[r²SCAN] TaPd6In [P4/mmm]: electron-phonon resistivity at 300 K = 15 μΩ cm
[GGA-PBEsol] rhombohedral Sr2IrZn [R3m]: electron-phonon resistivity at 300 K = 25 μΩ cm
[GGA-PBEsol] YHfAl [P4/nmm]: electron-phonon resistivity at 300 K = 80 μΩ cm
[GGA-PBEsol] tetragonal Sc3ZrAs2 [P-4m2]: electron-phonon resistivity at 300 K = 49 μΩ cm
[r²SCAN] orthorhombic VWIrCu [Pmmm]: electron-phonon resistivity at 300 K = 15 μΩ cm
[r²SCAN] triclinic RuAl7 [P-1]: electron-phonon resistivity at 300 K = 29 μΩ cm
[GGA-PBEsol] cubic Cu7Si [Fm-3m]: electron-phonon resistivity at 300 K = 6 μΩ cm
[GGA-PBEsol] orthorhombic NbRuMo2 [Imm2]: electron-phonon resistivity at 300 K = 32 μΩ cm